Calculated properties

amorphous InGaZnO4, Ga atom (bonded to 5 O; 3.36 Å from the defect) at interstitial H (charge -1; as H on metal; nearest metals In at 1.8 Å, In at 1.8 Å, Ga at 2.7 Å, Ga at 3.1 Å and In at 3.2 Å) by HSE06 on r2SCAN geometries (remark: such values missed their lab check; a learned potential made the glass; usually not the lowest form at this charge) => gallium-71 quadrupolar coupling C_Q 20.2 MHz